| Formula | Space group | System | Theory | Result |
|---|---|---|---|---|
| rhombohedral Ni₆Ti₇ | R-3m | +0.75% biaxial strain in the (0001) plane | r2SCAN+rVV10 | mean density of states in a window of roughly ±0.4 eV centred on EF 1.162 states/eV per atom; elastic strain energy 1.459 meV per atom; average in-plane normal stress (+ tensile, − compressive) 2.158 GPa |
| orthorhombic NiPt₃Co₂Fe₆ | Amm2 | +1.5% biaxial strain in the (100) plane | GGA-PBEsol | mean density of states in a window of roughly ±0.4 eV centred on EF 1.007 states/eV per atom; spin polarization around the Fermi energy -34.18 %; largest local magnetic moment (spin contribution) 2.768 Bohr magnetons; average in-plane normal stress (+ tensile, − compressive) 2.576 GPa |